Crystal & Symmetry & Case & Method & Remark & net spin magnetization integrated over the cell [μ_B] & Highest spin moment of any atom [μ_B] \\
\hline
CdHg$_{2}$Te$_{3}$ & No. 156 & bismuth at the tellurium position (Bi$_{\mathrm{Te}}$) (next to 1 Cd and 3 Hg), sublattice concentration 1/12 & PBE0 & doubtful & 0.000 & 0.000 \\